DFT results

According to r²SCAN, interstitial carbon at the asymmetric 35.4° Σ27 grain boundary (1 4̄ 1)/(1̄1 4̄ 5) in face-centred cubic iridium (MLIP stability rank 1/148 (rank 1 most stable), solute coverage 1.06 atoms/nm²) (remark: not checked against measurements) has a ΔE_seg (reference: solute at its most stable site in bulk Ir, negative = favourable) of -2.54 eV.